We ran SevenNet-l3i5+D3(BJ) (machine-learned potential) on NaLi3C2O6 [P-3m1] (remark: doubtful: the cell and its end members may not have kept one structure) and found that its ΔH_mix relative to Na2CO3 (P63/mmc) and Li2CO3 (P63/mmc) is 42.91 meV atom⁻¹.